Calculated properties

r²SCAN+rVV10 predicts that an isolated Mn adatom on Cu(110) under 1.5% biaxial tensile strain has a distance to the nearest Cu atom (at its lowest site) of 2.46 Å, a height above the clean surface's outermost atom (at its lowest site) of 1.27 Å, a Bader charge (at its lowest site) of 0.59 e and a magnitude of its Hirshfeld spin moment (at its lowest site) of 4.67 μB.
r²SCAN+rVV10 gives a single Co adatom on one layer of pseudomorphic Cu on Ir(111) (remark: the added element's arrangement is assumed) a distance to the nearest Cu atom (at its lowest site) of 2.35 Å, a height above the clean surface's outermost atom (at its lowest site) of 1.66 Å, a Bader charge (at its lowest site) of 0.17 e, a magnitude of its Hirshfeld spin moment (at its lowest site) of 2.13 μB and an energy in the hcp hollow less that in the fcc hollow of 0.027 eV.